When Tl2CdSiTe4 (space group I-42m, No. 121) is calculated with HSE06, the volume per atom is 32.7 Å³ per atom.

When MgZn2Cd2HgTe6 (space group Cm, No. 8) is calculated with PET-OMat-S+D3(BJ) (machine-learned potential), the volume per atom is 32.2 Å³ per atom.

When CdIn4Sb4S (space group R3m, No. 160) is calculated with r2SCAN+D3(BJ)-ATM, the volume per atom is 33.0 Å³ per atom.

We ran SevenNet-l3i5 (machine-learned potential) on Nd2CN2O2 (space group P-3m1, No. 164) and found that its volume per atom is 15.9 Å³ per atom.

We ran HSE06 on YMoN3 (space group P21/m) and found that its volume per atom is 15.2 Å³ per atom.

When Sc6ZnAl5 (space group Cmmm, No. 65) is calculated with r2SCAN+D3(BJ), the volume per atom is 18.7 Å³ per atom.

When Bi4TeS5 (space group Pmn21) is calculated with HSE06+D3, the volume per atom is 26.9 Å³ per atom.

When W2Ru6Si3Ge (space group I4mm, No. 107) is calculated with PET-OMat-S (machine-learned potential), the volume per atom is 13.6 Å³ per atom.